At the r2SCAN meta-GGA level, tetragonal Na2KPS4 [I-42m] shows a static dielectric constant ε_0 of 7.

According to r2SCAN meta-GGA, rhombohedral MgSe [R3m] (+3% axial strain along [1-100] at fixed cross-section) has a static dielectric constant ε_0 of 7.

At the r2SCAN meta-GGA level, tetragonal Cu2ZnI4 [I-42m] (under uniaxial strain of +2% in the [100] direction) shows a static dielectric constant ε_0 of 7.

According to DFT (PBEsol), monoclinic CsRbScInO4 [P2/m] has a static dielectric constant ε_0 of 20.

According to r2SCAN meta-GGA, rhombohedral Li2MgZnH6 [R3] (under an applied pressure of 6 GPa) has a static dielectric constant ε_0 of 12.

At the DFT (PBEsol) level, rhombohedral MgZnSSe [R3m] (-1.5% isotropic strain within the (10-10) plane) shows a static dielectric constant ε_0 of 8.

At the r2SCAN meta-GGA level, Ca2ZnO3 [Cc] shows a static dielectric constant ε_0 of 8.

At the r2SCAN meta-GGA level, foordite SnNb2O6 (biaxially strained by -4.5% in the (001) plane, cell otherwise fixed) shows a static dielectric constant ε_0 of 48.